First-principles data

- Ba2AuBi (P4/mmm): r2SCAN+rVV10 average volume per atom 35.6 A^3/atom
- Ba2ZnSn3 (Pmm2): r2SCAN free-carrier plasma frequency 2.88 eV, vF,rms 4.96 ×10⁵ m/s, electrical resistivity times electron MFP 31.9 ×10⁻¹⁶ Ω m², ħω_p,min 2.03 eV, largest principal plasma frequency 3.52 eV, resistivity × MFP along the best axis 22.6 ×10⁻¹⁶ Ω m²
- Na2MnGa2O6 (C2/m): r2SCAN+U shifted to the HSE06 gap n(0) 1.94, ε_inf 3.78, 589 nm refractive index 2.00, Δn(λ → ∞) 0.191, Δn at 589 nm 0.220, Abbe number 22
- TiCr5 (Cmmm): r2SCAN real permittivity ε′ at 633 nm 5.9, imaginary relative permittivity (2nk) at 633 nm 27
- TaW (Imma): r2SCAN G-modulus 91.6 GPa, elastic modulus 245 GPa, Poisson ratio 0.34, volumetric mass density 18 g/cc, bulk modulus 255 GPa, universal anisotropic index 0.07
- K2AgPbF6 (P21/c): r2SCAN resistivity–mean free path product along the worst axis 46.1 ×10⁻¹⁶ Ω m²
- Zr6Co7Al16 (Fm-3m): r2SCAN elastic tensor component C11 252 GPa, elastic tensor component C12 80.5 GPa, elastic tensor component C44 111 GPa
- MgNiIrIn (F-43m): r2SCAN average volume per atom 15.3 A^3/atom